Calculated properties

HSE06-D3(BJ)//r2SCAN+rVV10 gives the etch step (*Ge)GeH2(OH) + HF(g) → *GeH + GeH2F(OH)(g) (HF breaking the last Ge-Ge back bond) on Ge(111), with one H on each top Ge atom (1.25 nm² cell) (remark: its k-points omit Γ, so the gap may be too wide) a vacuum-referenced energy of the slab's lowest unoccupied state after reaction and desorption of any volatile product of -3.05 eV.
ωB97M-V//r2SCAN+rVV10 predicts that W(CO)$_{6}$ on the α-cristobalite SiO$_{2}$(101) facet with 4.9 Si–CH$_{3}$ moieties per nm² (adsorbed as the whole molecule, 0.61 per square nanometre) (remark: not checked against measurements) has an adsorption energy (negative if bound) of -0.44 eV.
rev-vdW-DF2 gives an ordered monolayer of the aminosilane C14H16F17NSi (O-H* + R-SiMe2(NMe2) → O-SiMe2R* + HNMe2, R = 1H,1H,2H,2H-perfluorodecyl) on hydroxylated ($\bar{1}$11) surface of monoclinic HfO$_{2}$, with 2.3 terminal and 2.3 bridging OH per square nanometre (1-molecule cell, 2.29 molecules/nm²) (remark: this kind of calculation missed its lab check; such changes were mostly too negative) a coating-induced vacuum level shift without band bending of 0.83 eV.
HISS predicts that a regular Si-Si bond near the interface of SiO2 on Si(001) (model 2) (1.9 Å into the Si from interface 1, total charge 0, reaction: Si-Si + NH3 → Si-NH2 + H-Si) (remark: one path at one site in one model; an end point may not be fully relaxed; not checked against measurements) has a final-state energy relative to the isolated neutral site and gas-phase NH$_{3}$ of 0.08 eV.
LAK on r2SCAN geometries predicts that a Zn atom (neighbours O at 1.89, 2.01 and 2.46 Å; nearest metal Zn at 2.87 Å; 1.51 Å from the defect) with the most spin in its sphere at an O vacancy with one H 2.2 Å away (charge 0; as H on metal; the missing O was bonded to 4 Zn; the metals nearest to the vacant site are Zn at 1.5 Å, Zn at 2.3 Å, Zn at 2.9 Å, Zn at 3.1 Å and Zn at 3.2 Å) in amorphous multicomponent oxide with In, Ga and Zn cations in a mole ratio of 1:1:4 (remark: a learned potential made the glass; it may ionize in a larger cell; this form is never the stable one in HSE06) has a l = 0 component of the spin population in the atom's PAW augmentation sphere of 0.130 electrons, a p-orbital spin population in the atom's PAW sphere of 0.065 electrons and a d contribution to the atomic spin moment inside the PAW sphere of -0.005 electrons.
binary-encounter-Bethe (BEB) theory on G0W0 levels//ωB97X-D3(BJ) predicts that gaseous InH(OH) (name: hydrido(hydroxo)indium) (remark: this method missed its lab check) has a maximum total electron-impact ionization cross section of 7.12 Å².
rev-vdW-DF2 gives the band of the antisymmetric deformation of CH3 bonded to C (2 modes per cell) at the reacting site before the step O-H* + O-ZnEt* → (O)2Zn* + C2H6 (earlier: ZnEt2 binds at O-H and loses Et as C2H6) on amorphous InGaZnO4 with 6.9 OH per nm² (1.2 nm² cell) (remark: such values missed their lab check in r2SCAN+rVV10; one small patch, and a learned potential made the glass) a mean harmonic wavenumber weighted by IR intensity of 1444 cm^-1.
HSE06 gives a La-on-Al substitution neighboring an Y-on-Al substitution (LaAl–YAl) in alpha-Al$_{2}$O$_{3}$ (R$\bar{3}$c) (charge +1, spin 1/2, about C1 symmetry, nucleus: O with 3 Al at 1.87 to 1.97 Å, 1 O at 2.12 Å and 1 Y at 2.51 Å, with the most spin) an isotropic hyperfine parameter a for ¹⁷O of -61.9 MHz, an anisotropic ¹⁷O hyperfine coupling constant b (A∥ = a + 2b) of -78.0 MHz, an electric quadrupole interaction constant eQV_zz/h of O-17 of -7.35 MHz, an EFG asymmetry parameter η of 0.40, a local spin population from Voronoi analysis of 0.474 electrons and a local s-channel spin population (PAW-sphere projection) of 0.011 electrons.
binary-encounter-Bethe (BEB) theory on Hartree-Fock orbitals with an ωB97M-V threshold gives gaseous CrO2(OEt)2 (name: diethoxodioxochromium) (remark: not checked against measurements; its ionization threshold is unsure) a Maxwellian-averaged ionization rate coefficient at an electron temperature of 2 eV of 1.4e-16 m³/s, a Maxwellian-averaged ionization rate coefficient at an electron temperature of 3 eV of 1.6e-15 m³/s, a Maxwellian-averaged ionization rate coefficient at an electron temperature of 5 eV of 1.4e-14 m³/s and a Maxwellian-averaged ionization rate coefficient at an electron temperature of 10 eV of 9.3e-14 m³/s.
HSE06 gives a Ga-on-Si substitution neighboring a S-on-C substitution (GaSi–SC) in 4H-SiC (minimum-energy configuration at every charge state) (remark: not checked against measurements) a change in defect formation energy at -1.5% volumetric strain under hydrostatic deformation, charge state 0 of 308 meV, a change in defect formation energy at +1.5% volumetric strain under hydrostatic deformation, charge state 0 of -302 meV, a ΔE$_{form}$ (-2% biaxial strain, (001) plane, q = 0) of 803 meV, a ΔE$_{form}$ (+2% biaxial strain, (001) plane, q = 0) of -820 meV, a formation enthalpy change of the defect in charge state 0 with uniaxial loading along [100] to -1% strain, preferred orientation of 145 meV and a formation enthalpy change of the defect in charge state 0 with uniaxial loading along [100] to +1% strain, preferred orientation of -174 meV.
r2SCAN-D4/SMD//B3LYP-D4 predicts that the transformation of H$_{2}$O$_{2}$ plus Si(OH)$_{3}$(PH$_{2}$) into H$_{2}$O plus Si(OH)$_{3}$(OPH$_{2}$) under aqueous conditions (1 M in pure H2O, no dissociation, no explicit solvent waters) (remark: checked against only a few measurements) has a Gibbs free energy of reaction at 25 °C of -391.5 kJ mol⁻¹.
r2SCAN+rVV10 gives the etch step CCl4(g) → CCl3 (on 1 Ag) + Cl (on 3 Ag) (CCl4 breaking its C-Cl bond) on clean Ag(111) slab (surface area of 1.15 nm² per cell) (remark: not checked against measurements) a ΔE‡ relative to the adsorbed state of 0.18 eV, a saddle-point energy relative to the separated reactants of -0.36 eV, an activation energy of the reverse reaction of 1.56 eV and an effective barrier, defined as the largest rise from any state to a later state of 0.18 eV.
rev-vdW-DF2 gives the transition state for F diffusion into Ni/Si-terminated NiSi(010) (b shortest, c longest axis, 1.7 F atoms/nm², between the most stable site up to 2.15 Å below the surface and the most stable one 2.15–4.3 Å below) (remark: the saddle leads to a state with a displaced host atom) a largest atomic displacement in the host lattice of 1.02 angstrom and a host-lattice strain energy of 2.98 eV.
optB88-vdW//rev-vdW-DF2 gives cleavage of the PtO–cod bond of adsorbed PtO(cod) on the (111) surface of Pt (cod: 1,5-cyclooctadiene) (remark: this method puts whole depositions too far uphill) a reaction energy for separately adsorbed reactants and products of 0.61 eV.
HSE06 on r2SCAN geometries predicts that a Zn atom (bonded to 4 O; 3.32 Å from the defect) at an O vacancy (charge +2; the missing O was bonded to 3 In; nearest metals In at 2.2 Å, In at 2.4 Å, In at 2.7 Å, Ga at 2.8 Å and Zn at 3.3 Å) in amorphous multicomponent oxide with In, Ga and Zn cations in a mole ratio of 2:3:1 (remark: such values missed their lab check; a learned potential made the glass; the sign means little, as η is near 1) has a ⁶⁷Zn NQCC (C_Q) of 23.5 MHz.
PBEsol on HSE06 geometries predicts that a substitutional Ag atom (AgC) in cubic C (Fd$\bar{3}$m) (charge -1, spin 1, about C3v symmetry, nucleus: Ag with 12 C at 1.89 to 2.57 Å, part of the defect and with the most spin) (remark: transition-metal guests' couplings missed their lab check; the orbital term is left out, and may be large) has a ¹⁰⁷Ag dipolar hyperfine coupling T (A$_{∥}$ = a$_{iso}$ + 2T) of 16.9 MHz.
ωB97M-V/C-PCM//B3LYP-D4 gives the attack of OH⁻ on SiF$_{3}$-CH$_{2}$CH$_{2}$SiH$_{3}$ (a cluster representing SiC or SiCO) with Si–C cleavage in water (3 additional explicit water molecules, 1 M etchant, associative mechanism) (remark: this method missed its lab check) a complexation free energy at 25 °C (reactant complex minus separated reactants) of 38.8 kJ mol⁻¹, a ΔG(separated reactants → intermediate adduct) at 25 °C of -56.1 kJ mol⁻¹, a ΔG‡_TS2 vs. infinitely separated reactants, Si-O formation, Si-C scission and H transfer, 25 °C of 83.4 kJ mol⁻¹ and a relative free energy of the product complex (PC) at 25 °C, with the sum of the isolated reactants set to zero of -157.6 kJ mol⁻¹.
RPBE//r2SCAN+rVV10 predicts that the reaction H2O(g) → O(surface) + H2(g) on O-covered Ta(110) at a coverage of 6.5 O atoms/nm², starting from the clean surface (surface area of 0.92 nm² per cell) (remark: r2SCAN+rVV10 missed its lab check) has an integral reaction energy at this coverage, averaged from zero coverage of -2.17 eV.
PBEsol on rescaled r2SCAN geometries predicts that the F-N pair (F off-centre on a vacant Mo site and interstitial N) in Mo (Im-3m) (108-site supercell, 2.76 Å apart, sharing 2 host neighbours, F beside 5 Mo, N beside 4 Mo) (remark: not checked against measurements; may include binding to the vacancy beside F; the interaction reaches far, so further shells and periodic images may matter) has a binding energy (positive for attraction) of 0.227 eV.
rev-vdW-DF2//r2SCAN+rVV10 predicts that SiH2Cl2 adsorbed on fluorinated anatase TiO2(001), with 4.7 terminal F per nm² (coverage 0.78 per nm², reacted: split into SiH2Cl (on O and Ti) and Cl (on Ti), 1 Si-Cl bond opened) (remark: not checked against measurements; the real surface's reconstruction is left out; other products may be lower) has an E$_{ads}$ for reactive adsorption from the gas phase (negative if exothermic) of -0.62 eV.
HISS predicts that O-vacancy defect near the interface between HfSiO$_{4}$ and Si(001) (7.1 Å into the amorphous HfSiO4 from interface 1, the upper (001) face of Si against HfSiO4, at a site bonded to 2 Hf + 1 Si, Fermi level at the VBM of Si, against O2 molecules) (remark: one site in one model; not checked against measurements) has a defect formation energy in charge state +1 of 6.22 eV and a defect formation energy in charge state 0 of 6.60 eV.
DD-PBE0 on HSE06 geometries gives a Na-on-Ga substitution (NaGa) in GaAs (charge -1, spin 1/2, about C3v symmetry, nucleus: Ga with 4 As at 2.44 to 2.45 Å, 5.84 Å from the atom with the most spin, mean of 3 alike) (remark: the isotropic part lacks core polarization) a Fermi contact term for ⁶⁹Ga of 11.8 MHz and a ⁶⁹Ga anisotropic hyperfine parameter b (A∥ = a + 2b) of 4.22 MHz.
r2SCAN+rVV10 on rev-vdW-DF2 geometries predicts that an ordered monolayer of the carboxylic acid C7H6O2 (R-COOH → RCOO* + H*, R = phenyl, H* on a surface anion) on unpassivated (10$\bar{1}$0) face of wurtzite ZnO (2-molecule cell, 3.98 molecules/nm²) (remark: not checked against measurements) has a ΔE$_{rxn}$ per molecule (vs uncoated surface + gas, negative if favourable) of -2.59 eV.
ωB97M-V/SMD//B3LYP-D4 predicts that the aqueous cleavage of the Si-O bond of Si((CH2)3NH2)(OH)2-OSiH3 (a cluster model of a low-k film or a silane's monolayer) by water (helped by H3PO4) (3 additional explicit water molecules, 1 M etchant, associative mechanism) (remark: this method missed its lab check) has a contribution of the gas-phase electronic energy to Δ‡G at T = 25 °C of 83.8 kJ mol⁻¹, a ΔΔG‡_solv (continuum model, 25 °C) of -19.1 kJ mol⁻¹, a contribution of the zero-point energy change to the free energy of activation at 25 °C of -6.7 kJ mol⁻¹, a thermal enthalpy component of the free energy barrier at 25 °C of -4.5 kJ mol⁻¹ and a −TΔS‡ at 25 °C of 12.0 kJ mol⁻¹.